Calculated properties

Task: estimate the PET-MAD-S 1.6+D3(BJ) (machine-learned potential) result for ordered Al0.5In0.5Sb (P-4m2).
Answer: mean phonon thermal conductivity κ_ph at a temperature of 300 K 13.18 W/m·K, κ_L perpendicular to c at 300 K 13.79 W/m·K, lattice thermal conductivity κ_L along c at 300 K 11.96 W/m·K and average κ_L at 300 K (isotopically pure) 13.25 W/m·K

Q: What does PET-OMat-S (machine-learned potential) give for GaAl3P2As2 (Amm2) (at 4 GPa)?
A: The mean phonon thermal conductivity κ_ph at a temperature of 300 K is 35.77 W/m·K and the average κ_L at 300 K (isotopically pure) is 36.38 W/m·K.

Q: What does DFT-PBEsol give for MgAg2PbS4 (P-42m) (remark: doubtful)?
A: The mean phonon thermal conductivity κ_ph at a temperature of 300 K is 1.380 W/m·K, the lattice thermal conductivity κ_L along c at 300 K is 1.300 W/m·K and the average κ_L at 300 K (isotopically pure) is 1.384 W/m·K.

Q: What does PET-OMat-S+D3(BJ) (machine-learned potential) give for Mg3ZnTe4 (P-43m)?
A: The mean phonon thermal conductivity κ_ph at a temperature of 300 K is 7.654 W/m·K and the average κ_L at 300 K (isotopically pure) is 7.875 W/m·K.